Simulation summary

Compound	System	Theory	Remark	Result
SiCl2 adsorbed on Sc/Si-terminated ScSi(010) (axes c < a < b)	-	RPBE//rev-vdW-DF2	the same calculation in rev-vdW-DF2 missed its lab check on binding energies	Gibbs free energy change on adsorption (harmonic) at 200 °C and 10 Pa -1.11 eV; Gibbs free energy change on adsorption (harmonic) at 300 °C and 10 Pa -0.86 eV; Gibbs free energy change on adsorption (harmonic) at 400 °C and 10 Pa -0.61 eV
double-layer α-In2Se3 with an AcBbA lower layer (4-fold side up) and a BcCaB upper layer (4-fold side down)	registry given bottom first, anions in caps	rev-vdW-DF2 with spin-orbit coupling	not checked against measurements; a layer's own planes slip at some shifts, so it may keep its form only by symmetry	zone-center VBM energy with the top-side vacuum level set to zero -6.423 eV; layer-resolved VBM weight (layer 1, numbered bottom to top) 1 %; layer-resolved VBM weight (layer 2, numbered bottom to top) 99 %; conduction band minimum at Γ relative to the top vacuum level -5.999 eV; contribution of layer 1 from the bottom to the conduction band minimum 48 %; contribution of layer 2 from the bottom to the conduction band minimum 52 %